DFT results

HISS predicts that Hf4B2GeZn [No. 187] has a volume of 17.4 Å³/atom.
sX-LDA predicts that antifluorite beryllium carbide has a calculated band gap of 1.56 eV.
r²SCAN gives zirconium niobium silicide (ZrNb3Si2) [No. 42] a longest distance from Nb to its first shell of neighbours of 3.382 Å.
PET-OMat-S (machine-learned potential) gives Sc4Sb2PSe [No. 123] (at the lattice parameters of Sc4As2PSe) an elastic constant C44 of 26.88 GPa, a Poisson's ratio (Hill average) of 0.303, a longitudinal speed of sound in a polycrystal of 5.830 km/s, a transverse speed of sound in a polycrystal of 3.101 km/s and an elastic Debye temperature of 379.3 K.